DFT results

Task: estimate the RPBE on r2SCAN geometries result for Ruᵢ diffusion in dimolybdenum carbide (Mo₂C) [Pbcn, #60] (axes a < c < b) (remark: not checked against measurements; a lower, disordered structure isn't counted).
Answer: migration barrier Em (∥ [001]) 0.67 eV, 3D migration barrier 1.35 eV and formation energy of the highest transition state for Ru migration, referenced to bulk Ru 5.95 eV

Q: What does RPBE give for the germanium–vacancy pair moving on the nickel sublattice in MnP-type nickel monosilicide (path: the lowest for long-range travel along one line) (remark: not checked against measurements)?
A: The activation energy for migration is 2.10 eV.

Q: What does HSE06 give for Na migration by the interstitial mechanism in Si2N2O [Cmc21] (path: the lowest for long-range travel along one line, charge +1) (remark: not checked against measurements)?
A: The activation energy for migration is 0.50 eV, the migration volume ΔVm = ∂Em/∂P is 3.6 Å³, the rate of change of the diffusion barrier with equibiaxial tensile strain in the (001) plane is -45 meV/% and the slope of the hopping barrier versus tensile strain for uniaxial loading along [100] is 19 meV/%.

Task: estimate the optB86b-vdW on r2SCAN geometries result for Mn migration by the vacancy mechanism in TiAlN2 [I41/amd] (an ordered alloy, on N's site, paired with a vacancy of N) (remark: not checked against measurements; a lower path may be missing; activation energies built on it missed their lab check).
Answer: 3D migration barrier 3.09 eV and highest saddle-point energy for solute jumps, relative to the most stable solute–vacancy pair 3.09 eV

Q: What does HSE06 on r2SCAN geometries give for Ni migration by the vacancy mechanism in WC [P-6m2] (on C's site, paired with a vacancy of C) (remark: not checked against measurements; a hybrid on so coarse a k-mesh is unreliable in a metal; activation energies built on it missed their lab check)?
A: The in-plane migration barrier, (001) plane is 3.03 eV.

Q: What does RPBE on r2SCAN geometries give for Auᵢ diffusion in ditantalum nitride (Ta₂N) [P3̄1m, #162] (remark: not checked against measurements)?
A: The in-plane migration barrier, (001) plane is 1.43 eV, the 3D migration barrier is 2.36 eV and the formation energy of the highest transition state for Au migration, referenced to bulk Au is 8.54 eV.

Q: What does HSE06 give for Fe migration by the interstitial mechanism in C [Fd-3m] (path: the lowest for long-range travel, charge +1)?
A: The activation energy for migration is 1.13 eV.

Task: estimate the r2SCAN result for Zn migration by the interstitial mechanism in TiC [Fm-3m] (remark: not checked against measurements).
Answer: 3D migration barrier 2.40 eV, formation energy of the highest transition state for Zn migration, referenced to bulk Zn 8.46 eV, ΔE (true interstitial − most stable form, on a host atom's site) 0.63 eV and migration barrier for purely interstitial diffusion, without occupying a host lattice site 1.78 eV

Task: estimate the r2SCAN result for Li_Al-V_Al pair in Al-Li compound Al₃Li [Pm3̄m, #221] (remark: this method missed its lab check on diffusion in compounds).
Answer: activation energy for migration 0.78 eV and activation energy for diffusion (formation + migration), stoichiometric crystal at 300 °C 1.89 eV

Q: What does HSE06 give for the carbon–vacancy pair moving on the oxygen sublattice in hexagonal lanthanum oxide [P3̄m1, #164] (path: the lowest for long-range travel within one plane, charge 0) (remark: not checked against measurements)?
A: The activation energy for migration is 1.05 eV.

Task: estimate the r2SCAN result for Si vacancy in NbSi2 [P6222] (remark: this method missed its lab check on diffusion in compounds).
Answer: migration barrier in the basal plane 0.48 eV, sum of defect formation energy and basal-plane migration barrier, stoichiometric crystal at 300 °C 2.89 eV, migration barrier along c 0.86 eV and Ea of diffusion along [001], formation energy included, stoichiometric material at 300 °C 3.27 eV

Task: estimate the r2SCAN result for Cu–Al vacancy pair in Cu-Al compound Cu₂Al₃ [P3̄m1, #164] (remark: this method missed its lab check on diffusion in compounds; its lowest form is 2 × Cu vacancy plus Cu on Al's site; a lower path may exist).
Answer: migration barrier in the basal plane 0.92 eV, sum of defect formation energy and basal-plane migration barrier, stoichiometric crystal at 300 °C 1.50 eV, transition-state energy for basal-plane migration, referenced to the unreconstructed defect 0.73 eV, migration barrier along c 0.95 eV, Ea of diffusion along [001], formation energy included, stoichiometric material at 300 °C 1.53 eV and activated-state energy for defect transport in the c direction, measured from the unreconstructed structure 0.76 eV

Task: estimate the PBEsol result for In migration by the vacancy mechanism in W [Im-3m] (path: the lowest for long-range travel, on W's site, paired with a vacancy of W).
Answer: activation energy for migration 2.06 eV

Task: estimate the PBEsol result for the Si vacancy on Si-terminated fluorite CoSi2(311) (lowest-energy termination, no surface reconstruction) (remark: the same calculation in r2SCAN missed its lab check on pure metals' adatoms; a lower path may exist; this ideal face wouldn't be stable in equilibrium).
Answer: migration energy barrier transverse to [01̄1] 1.23 eV and sum of formation and migration energies for diffusion across [01̄1], stoichiometric composition at 300 °C 1.73 eV

Task: estimate the HSE06 result for B migration by the vacancy mechanism in wurtzite GaN [P63mc] (path: the lowest for long-range travel, on Ga's site, paired with a vacancy of Ga, charge -3) (remark: not checked against measurements).
Answer: activation energy for migration 2.14 eV

Q: What does r2SCAN give for Ruᵢ diffusion in dititanium nitride (Ti₂N) [P4₂/mnm, #136] (remark: not checked against measurements; a lower, disordered structure isn't counted)?
A: The migration barrier Em (∥ [001]) is 0.23 eV, the 3D migration barrier is 2.13 eV and the formation energy of the highest transition state for Ru migration, referenced to bulk Ru is 4.59 eV.

Task: estimate the PBEsol result for Nb adatom on D0_22 Al₃Nb(103) (Al-terminated) (lowest-energy termination, no surface reconstruction) (remark: the same calculation in r2SCAN missed its lab check on pure metals' adatoms; its lowest form is Nb on Al's site plus Al adatom; uses lower magnetic states in which it wasn't relaxed; this ideal face wouldn't be stable in equilibrium).
Answer: energy barrier to migration parallel to [010] 1.19 eV, diffusion activation energy parallel to [010], including the defect formation energy, for the stoichiometric crystal at 300 °C 2.57 eV and transition-state energy relative to the unreconstructed defect for migration along [010] 0.82 eV

Task: estimate the r2SCAN result for Al–Hf vacancy pair in Al-Hf compound Al₃Hf [I4/mmm, #139] (D0₂₂ phase) (remark: this method missed its lab check on diffusion in compounds).
Answer: migration barrier in the basal plane 1.49 eV and sum of defect formation energy and basal-plane migration barrier, stoichiometric crystal at 300 °C 5.43 eV

Q: What does RPBE give for a surface vacancy on hcp Ru(101̄2) (lowest-energy termination, no surface reconstruction) (remark: the same calculation in r2SCAN missed its lab check on pure metals' adatoms)?
A: The energy barrier to migration parallel to [010] is 1.08 eV, the total diffusion barrier along [010] (formation energy plus migration barrier) is 1.84 eV, the migration energy barrier transverse to [010] is 2.06 eV and the total diffusion barrier perpendicular to [010] (formation energy plus migration barrier) is 2.82 eV.

Q: What does RPBE give for the Si adatom on Y-terminated CrB-type YSi(010) (ideal cut, lowest-energy termination) (remark: the same calculation in r2SCAN missed its lab check on pure metals' adatoms; this ideal face wouldn't be stable in equilibrium)?
A: The energy barrier to migration parallel to [001] is 1.28 eV and the migration energy barrier transverse to [001] is 2.26 eV.

Task: estimate the PBEsol result for Ga migration by the interstitial mechanism in bixbyite In2O3 [Ia-3] (path: the lowest for long-range travel, charge +3) (remark: not checked against measurements).
Answer: activation energy for migration 0.94 eV

Task: estimate the PBEsol on r2SCAN geometries result for vacancy-assisted nickel migration in hafnium nitride (HfN) [Fm3̄m, #225] (substitutional on the Hf site, paired with V_Hf) (remark: not checked against measurements; activation energies built on it missed their lab check).
Answer: 3D migration barrier 2.92 eV and highest saddle-point energy for solute jumps, relative to the most stable solute–vacancy pair 2.92 eV

Q: What does PBEsol give for the palladium–vacancy pair moving on the rhodium sublattice in rhodium (Rh) [Fm3̄m, #225] (path: the lowest for long-range travel)?
A: The activation energy for migration is 2.01 eV.

Task: estimate the r2SCAN result for Moᵢ diffusion in titanium diboride (TiB₂) [P6/mmm, #191] (remark: not checked against measurements).
Answer: in-plane migration barrier, (001) plane 0.92 eV, 3D migration barrier 1.91 eV, ΔE (true interstitial − most stable form, on a host atom's site) 0.15 eV and migration barrier for purely interstitial diffusion, without occupying a host lattice site 0.76 eV